We ran rigid-ion Morse (force field) on CrFeO3 [R32] (+1.5% biaxial strain in the (11-20) plane) and found that its volume per atom is 9.8 Å3/atom.

When K<sub>5</sub>AgS<sub>3</sub> [P-62m] is calculated with MACE-MPA-0 (machine-learned potential) (remark: doubtful: the cell is unstable against strain in DFT), the single-crystal elastic constant C11 is 29.29 GPa, the single-crystal elastic constant C12 is 30.47 GPa, the single-crystal elastic constant C13 is 2.33 GPa, the single-crystal elastic constant C33 is 30.83 GPa and the single-crystal elastic constant C44 is -11.54 GPa.

When wurtzite AlN [P63mc] (-2.25% uniaxial strain along [11-20], other dimensions held) is calculated with HSE06, the calculated direct band gap is 5.834 eV. In experiments on unstrained AlN (adamantine, P63mc), the band gap is 6.2 eV (300 K).

When WTi<sub>2</sub>VO<sub>8</sub> [C222] (+2.4% uniaxial strain parallel to [010]) is calculated with PBE, the net magnetic moment μ is 0.22 μ_B/atom.